Formula  Space group  Case  Functional  Remark  Result
amorphous SiO₂ surface with an OH density of 4.1 nm⁻²  -  reaction O-H* + MoCl5 → O-MoCl4* + HCl at a full inhibitor layer of (3-aminopropyl)triethoxysilane (bound by APTES + H* → SiC7H18NO2* + C2H6O; 1.4 per nm²), 1.45 nm² supercell, gas pressure 10 Pa  transition-state theory on HSE06-D3(BJ)//r2SCAN+rVV10  not checked against measurements; an unconfirmed saddle; one patch of a glass that a learned potential made; the separated products may be too high; the slab has a lower form; with estimated vibrations  log10 of the site-normalized net reaction rate in s⁻¹ at 250 °C, with competing channels neglected -2.2; log10 of the site-normalized net reaction rate in s⁻¹ at 400 °C, with competing channels neglected -2.0; log10 of the site-normalized net reaction rate in s⁻¹ at 550 °C, with competing channels neglected -1.9
YCu₂Si₂  I4/mmm  cell and coordinates from the r²SCAN meta-GGA  r2SCAN + spin-orbit coupling  -  ρ₀λ product along a (constant mean free path approximation) 17.2 ×10⁻¹⁶ Ω m²; resistivity–mean free path product for transport along c, constant-λ approximation 14.2 ×10⁻¹⁶ Ω m²; resistivity scaling figure of merit ρλ (constant-λ approximation, from orientation-averaged σ) 16.0 ×10⁻¹⁶ Ω m²
vacuum-separated HfO₂ (100) slab containing 6 cation planes and constructed from the non-centrosymmetric orthorhombic structure (space group Pca2_1)  -  polar axis along c, 2 HCl adsorbed on each surface per 25 Å² cell  HSE06 on r2SCAN+rVV10 geometries  not checked against measurements; sensitive to the arrangement of H; the k-mesh can miss a band edge  average bulk-based EA of the two surfaces 3.42 eV
amorphous HfO₂/amorphous InGa₃Zn₂O₈ heterostructure  -  In atom (bonded to 5 O at 2.04 to 2.27 Å; 2.3 Å from the defect's centre; 3.4 Å into the amorphous InGa3Zn2O8 from the interface) at an O vacancy (charge +2; 4.1 Å into the amorphous InGa3Zn2O8 from the interface) in a stack  PBEsol ΔSCF on HSE06 geometries  atoms' shifts narrowly missed their lab check; one small model of the interface; includes a wider rearrangement of the stack; atoms move off their sites  In 3d binding energy shift relative to the average inside the defect-free amorphous InGa₃Zn₂O₈ 0.82 eV; initial-state term of the In 3d XPS chemical shift, measured from the mean peak position within the amorphous InGa₃Zn₂O₈ layer of the model without the defect 0.86 eV; core-hole relaxation contribution to the In 3d chemical shift vs. the defect-free a-InGa₃Zn₂O₈ interior average -0.04 eV
AlHMe2 adsorbed on hydroxylated monoclinic ZrO2(-111), with 4.5 bridging OH per nm²  -  coverage 0.75 × 10¹⁴ cm⁻², molecular state  r2SCAN+rVV10 in VASP  not checked against measurements; counts from the monomer, though the vapour can be largely dimers; a bond of the surface opens  E_slab+ads − E_slab − E_ads,free -2.71 eV
adsorbed H atom on O-precovered Ru(101̄5), O precoverage 11.8 × 10¹⁴ cm⁻²  -  surface cell area 1.35 nm²  rev-vdW-DF2  this method missed its lab check on clean surfaces; the search may have missed a lower arrangement of the layer  formation energy E_f with respect to gaseous H₂ -0.13 eV; change in adsorption energy relative to the clean surface (positive = weaker binding) 0.52 eV
a-Si₃N₄ slab terminated by NH₂ (4.3 nm⁻²) and NH (4.3 nm⁻²)  -  reaction C2H5S2* + H* → ethanedithiol at a full inhibitor layer of 1,2-ethanedithiol (bound by ethanedithiol + NH2* → C2H5S2* + NH3; 3.4 per nm²), 1.16 nm² supercell  optB88-vdW//r2SCAN+rVV10  r2SCAN+rVV10 missed its lab check on layers' densities and losses; its edge-sharing tetrahedra may be unusually reactive; one patch of a glass that a learned potential made; the reference surface relaxed to a lower form; the slab has a lower form  E_rxn, separated final state 3.43 eV
NH₂ adsorbed on Ni(111)  -  surface cell area 0.85 nm²  RPBE//rev-vdW-DF2  not checked against measurements; at best metastable in rev-vdW-DF2  average formation energy per adsorbed species at 14.2 per square nanometre, relative to NH₃ and H₂ in the gas phase 0.99 eV
otherwise H-covered Si(001)-2×1  -  reaction NH3(g) → NH2* + H* (dissociative adsorption; NH2 goes to the Si atom and H to the Ge atom) at the two atoms of one dimer (bare Si and bare Ge), 2.36 nm² cell  RPBE//r2SCAN+rVV10  not checked against measurements  adsorption energy before reaction (negative if bound) -0.94 eV; reaction energy from separated reactants to product -1.41 eV
SiH₂Cl₂ + BH₃ → SiH₃Cl + BH₂Cl (gas-phase ligand exchange)  -  -  CCSD(T)//ωB97X-D3(BJ)  not checked against measurements  reaction enthalpy ΔH_r (298 K) -5.3 kJ mol⁻¹
tetragonal PbTiO₃  P4mm  titanium-site antimony, μ_i = μ_i(pure element) for every species  r2SCAN with HSE06 band edges  not checked against measurements  midgap formation energy 5.98 eV; favored charge state for the Fermi level at the gap center 1 e
(La, Nb) co-doped monoclinic HfO₂ (P21/c) with 6.25% La and 6.25% Nb on the cation sites  -  zero stress, one Hf₂₈La₂Nb₂O₆₄ special quasirandom structure (SQS)  r2SCAN meta-GGA  not checked against measurements  mean high-frequency relative permittivity 4.66